With MS0, we obtain for CaLiCl3 (space group R3c) (remark: doubtful) a me* of 0.48 m_e. With TASK, we obtain for InZnCuSe3 (space group Cm) (remark: doubtful) a harmonic average of the effective mass of holes over crystal directions of 0.355 m_e.